Simulation summary

At the r2SCAN level, NiPdZnGa (P4mm) shows a 4s-projected electron count per Ga site in the occupied bands of 1.1, a centroid of the occupied Ga 4s PDOS (E$_{F}$ = 0) of -7.76 eV, a 4p-projected electron count per Ga site in the occupied bands of 2.5 and a centroid of the occupied Ga 4p PDOS (E$_{F}$ = 0) of -4.47 eV. At the r2SCAN+rVV10 level, C$_{6}$H$_{8}$Cl$_{8}$N$_{4}$Pt (Pnnm) shows a 5d-projected electron count per Pt site in the occupied bands of 8.0, a platinum 5d band centre (filled states only, valence band top at zero) of -3.26 eV, a 2p-projected electron count per C site in the occupied bands of 2.5, a carbon 2p band centre (filled states only, valence band top at zero) of -5.13 eV, a 2p-projected electron count per N site in the occupied bands of 3.6 and a nitrogen 2p band centre (filled states only, valence band top at zero) of -6.56 eV. At the r2SCAN level, Sc$_{2}$Ti$_{2}$N$_{3}$ (C2/m) shows a 3d-projected electron count per Sc site in the occupied bands of 1.7, a centroid of the occupied Sc 3d PDOS (E$_{F}$ = 0) of -2.91 eV, a 3d-projected electron count per Ti site in the occupied bands of 2.6, a centroid of the occupied Ti 3d PDOS (E$_{F}$ = 0) of -2.74 eV, a 2p-projected electron count per N site in the occupied bands of 4.2 and a centroid of the occupied N 2p PDOS (E$_{F}$ = 0) of -4.66 eV. At the r2SCAN level, the Sr-Au-Zn-Sn compound Sr₂AuZnSn₂ (P-6m2) shows a 5p-projected electron count per Sn site in the occupied bands of 3.9 and a centroid of the occupied Sn 5p PDOS (E$_{F}$ = 0) of -1.66 eV.